{"compound": "Ru₀.₃₆₇Ge₀.₆₃₃Te", "space_group": "R3m, no. 160", "system": "random substitutional alloy", "method": "r2SCAN+rVV10", "remark": "The cell didn't keep the structure that is given, since its atoms moved up to 1.5 Å from their sites, so its values are those of a distorted form", "mixing energy [meV atom⁻¹]": -14.9, "interaction parameter Ω [eV per shared site]": -0.129, "spin magnetisation per atom [μB per atom]": 0.00, "mass per unit volume [g cm⁻³]": 7.24, "excess volume over the linear Vegard interpolation between end members [%]": -0.9}